Computed values

amorphous HfO2 with 6.7 OH per nm² after the reaction O-H* + MoCp2H2 → O-MoH(C5H5)2* + H2, reaction MoH(C5H5)2* + H2 → MoH2(C5H5)* + CpH, 1.19 nm² surface unit cell by r2SCAN+rVV10 (remark: not checked against measurements; one patch of a glass that a learned potential made; the reference surface relaxed to a lower form) -> reaction energy (from the separated reactants to the adsorbed products) 0.42 eV, reaction energy (from the separated reactants to the separated products) 1.45 eV, reaction energy (from the separated reactants to the separated products, with the surface annealed) 0.86 eV, desorption energy of the gaseous product 1.03 eV
Si(100)-(2×1), with one OH and one H on each dimer, and every OH on the same side of the row, reaction Ru(dmbd)(CO)3 → Ru(dmbd)(CO)2* + CO (Ru(dmbd)(CO)3 = tricarbonyl(2,3-dimethylbutadiene)ruthenium), 1.18 nm² cell by r2SCAN+rVV10 (remark: not checked against measurements) -> reaction energy (from the separated reactants to the adsorbed products) 0.79 eV, reaction energy (from the separated reactants to the separated products) 0.91 eV, desorption energy of the gaseous product 0.12 eV
bare W(110), reaction Si2Cl6 → Si2Cl5* + Cl* at a full inhibitor layer of butanethiol (bound by BuSH → C4H9S* + ½ H2; 6.1 per nm²), less one molecule per cell,, 1.48 nm² cell by rev-vdW-DF2//r2SCAN+rVV10 (remark: not checked against measurements; other bonds change too; the inhibitors move aside, over an unknown barrier; the reference layer relaxed to a lower form) -> reaction energy (from the separated reactants to the adsorbed products) -0.19 eV
clean Mo(110) surface, reaction C7H15F3NSi* → CH2* + C6H13F3NSi* at a full inhibitor layer of (dimethylamino)dimethyl(3,3,3-trifluoropropyl)silane (bound by SiMe2(C2H4CF3)(NMe2) → SiC7H15NF3* + ½ H2; 2.0 per nm²), 1.54 nm² surface unit cell by rev-vdW-DF2//r2SCAN+rVV10 (remark: r2SCAN+rVV10 missed its lab check on layers' densities and losses; the products may lie far above their lowest places; the reference surface relaxed to a lower form) -> reaction energy (to the adsorbed products) -0.25 eV
amorphous WO3 with 4.1 OH per nm² (a model of tungsten's native oxide), carrying the product of Mo(PhEt)2 → Mo(PhEt)* + PhEt, reaction Mo(PhEt)* + H2 → Mo(H2)* + PhEt, 1.46 nm² cell by optB88-vdW//r2SCAN+rVV10 (remark: not checked against measurements; one patch of a glass that a learned potential made; the precursor's own reaction is doubtful) -> reaction energy (from the separated reactants to the separated products) 1.25 eV, reaction energy (from the separated reactants to the separated products, with the surface annealed) 0.84 eV
clean (100)-oriented TiN surface, reaction [C4H11O3Si]* + Mo(CO)6 → [C4H11O3Si]Mo(CO)5* + CO at a full inhibitor layer of butyltrihydroxysilane (bound by Si(nBu)(OH)3 → SiC4H11O3* + ½ H2; 5.6 per nm²), less one molecule per cell,, 1.78 nm² surface unit cell by optB88-vdW//r2SCAN+rVV10 (remark: not checked against measurements) -> reaction energy (from the separated reactants to the adsorbed products) 1.29 eV
a-SiO2 with a surface OH coverage of 4.1 per nm², reaction [C6H6O3P]* + Ru(tmm)(CO)3 → [C6H6O3P]Ru(tmm)(CO)2* + CO (Ru(tmm)(CO)3 = tricarbonyl(trimethylenemethane)ruthenium) at a full inhibitor layer of phenylphosphonic acid (bound by PhPO3H2 + OH* → PC6H6O3* + H2O; 3.4 per nm²), less one molecule per cell,, 1.45 nm² surface unit cell by optB88-vdW//r2SCAN+rVV10 (remark: not checked against measurements; one patch of a glass that a learned potential made; the slab has a lower form) -> reaction energy (from the separated reactants to the adsorbed products) 0.08 eV, reaction energy (from the separated reactants to the separated products) 0.30 eV
Ge(100)-(2×1) with two H per dimer, one on each dimer atom, reaction Ge-H* + SiCl4 → Ge-SiCl3* + HCl, 1.28 nm² surface unit cell by HSE06-D3(BJ)//r2SCAN+rVV10 (remark: not checked against measurements) -> reaction energy (from the separated reactants to the adsorbed products) -0.19 eV, reaction energy (from the separated reactants to the separated products) 0.00 eV, desorption energy of the gaseous product 0.19 eV
clean Cu(111) surface, reaction Ru(chd)(CO)3 → Ru(chd)(CO)2* + CO* (Ru(chd)(CO)3 = tricarbonyl(1,3-cyclohexadiene)ruthenium) at a full inhibitor layer of acetylacetone (enol) (bound by Hacac → C5H7O2* + ½ H2; 2.7 per nm²), 1.48 nm² surface unit cell by r2SCAN+rVV10 (remark: not checked against measurements; the inhibitors move aside, over an unknown barrier) -> reaction energy (from the separated reactants to the adsorbed products) -1.24 eV
clean Ru(0001) surface, reaction Ru(tmm)(CO)3 → Ru(tmm)(CO)2* + CO* (Ru(tmm)(CO)3 = tricarbonyl(trimethylenemethane)ruthenium) at a full inhibitor layer of diethyl sulfide (bound by Et2S → C2H5S* + C2H5*; 2.5 per nm²), 1.57 nm² surface unit cell by rev-vdW-DF2//r2SCAN+rVV10 (remark: not checked against measurements; the inhibitors move aside, over an unknown barrier) -> reaction energy (from the separated reactants to the adsorbed products) -1.46 eV
bare cubic TaN(100), distorted, reaction Hf(NO3)4 → HfN4O12* (with its ring open), 1.54 nm² cell by optB88-vdW//r2SCAN+rVV10 (remark: not checked against measurements; a structure isn't fully relaxed; its electronic state is in doubt; the ideal slab's distortion is peculiar to this cell) -> reaction energy (from the separated reactants to the adsorbed products, with the surface annealed) -8.86 eV
bare Ir(111), reaction Hf(NMe2)4 → C8H23HfN4* + H* (by C-H scission; Hf(NMe2)4 = tetrakis(dimethylamido)hafnium) at a full inhibitor layer of aniline (bound by aniline → aniline*; 1.3 per nm²), 1.59 nm² cell by optB88-vdW//r2SCAN+rVV10 (remark: not checked against measurements) -> reaction energy (from the separated reactants to the adsorbed products) -1.40 eV